Calculated properties

With HSE06, we obtain for an Au3CuTe2(0001) slab [R-3m, No. 166] (outermost layer half a plane of Cu, subsurface Te, from the bulk band edges) an ionization potential (IP) of 5.32 eV.
Calculations on a CaBaO2(001) slab [Pnma, No. 62] (outermost layer O, subsurface Ca, from the bulk band edges) with r²SCAN yield an ionization potential (IP) of 5.17 eV.
Calculations on the (001) surface of Ca4Ti3O10 [Pbca] (ending in O over Ca, from the bulk band edges) with HSE06 yield an ionization potential (IP) of 5.24 eV.
With HSE06, we obtain for the (110) surface of Sc2GeO5 [C2/c] (ending in O over Ge, from the bulk band edges) an ionization potential (IP) of 8.69 eV.